Calculated properties

r²SCAN+rVV10//rev-vdW-DF2 predicts that atomic C adsorbed on Ru(0001) precovered with 9.8 O per nm² (1.02 nm² cell) (remark: the same calculation in rev-vdW-DF2 missed its lab check on clean surfaces) has an E_form using CH4 gas and H2 gas as references of 2.54 eV and a ΔE_ads relative to the clean surface (positive = weaker adsorption) of 1.41 eV. optB88-vdW//rev-vdW-DF2 gives cyclic C(CH)CHCHCHCH adsorbed on the Ir(111) surface (remark: the same calculation in rev-vdW-DF2 missed its lab check) an E_form using CH4 gas and H2 gas as references of 5.41 eV.